Ti2Ru2CoCuAl2 in No. 115, P-4m2 order with 67% unlike pairs; r2SCAN+rVV10; electronic density of states near the Fermi level (within about 0.4 eV): 0.353 states/eV per atom; E_rel (reference: P-4m2 ordering, 100% unlike pairs): -22.55 meV per atom
Mn4Hg2SeTe5 in No. 8; MACE-MPA-0 (machine-learned potential); arithmetic mean of the Voigt and Reuss shear moduli: 12.63 GPa; Young's modulus (Voigt–Reuss–Hill average): 34.26 GPa; Poisson's ratio (Voigt–Reuss–Hill average): 0.356; longitudinal sound velocity vl (polycrystalline): 3.180 km s⁻¹; vt (polycrystal): 1.504 km s⁻¹; Debye temperature ΘD from the average sound velocity: 156.9 K
CoIr5Si3 in I-4m2; PBEsol; C33: 430.8 GPa; C44: 42.64 GPa; Poisson's ratio (Voigt–Reuss–Hill average): 0.377; longitudinal sound velocity vl (polycrystalline): 4.938 km s⁻¹; vt (polycrystal): 2.194 km s⁻¹; Debye temperature ΘD from the average sound velocity: 304.3 K
CClSb in No. 107; MVS (remark: doubtful); hole effective mass (harmonic mean over directions): 1.618 m₀
C3HClTe3 in No. 14, at 4 GPa; rVV10 (remark: doubtful); hole effective mass (harmonic mean over directions): 1.139 m₀
Bi2Sb2Se3Te3 in No. 10; LDA (remark: doubtful: the gap is so narrow that the bands may be crossed or inverted); calculated band gap Eg: 0.0 eV
TiV3In2C2 in No. 156; MVS; electronic density of states near the Fermi level (within about 0.2 eV): 0.581 states/eV per atom
Ca2CdO3 in P-3m1, on the lattice of Ca2MgO3; r2SCAN; bulk modulus K: 194 GPa
TiSn3S7Se in R3m, +2% uniaxial strain along [0001], other dimensions held; WC; calculated band gap Eg: 0.4 eV
Fe5BPb2 in I4/mcm; PET-OMat-S (machine-learned potential); V/N: 15 Å³ per atom
MgSnZnSe3 in No. 156, on the lattice of CdSnZnSe3; PBEsol; electronic density of states near the Fermi level (within about 0.2 eV): 0.058 states/eV per atom
InGaTeS in No. 160, Cm order with 100% unlike pairs; TASK; calculated band gap Eg: 1.7 eV
Ru2Ir9Co in No. 123; PBEsol; V/N: 14 Å³ per atom
Fe4PdAl5 in No. 123; rMS-RPBEl; electronic density of states near the Fermi level (within about 0.2 eV): 0.799 states/eV per atom; spin polarization near EF: -59.53 %; max. atomic spin moment ms: 0.749 μB
C4H6N2S2Sn in No. 59, at 2 GPa; revM11; calculated Eg (direct): 10.29 eV
TiMoRu2 in P4/mmm, +1.6% biaxial strain in the (100) plane; r2SCAN (remark: doubtful: the average over energy may be far from the value at the Fermi level itself, and can even change the other way); electronic density of states near the Fermi level (within about 0.2 eV): 0.724 states/eV per atom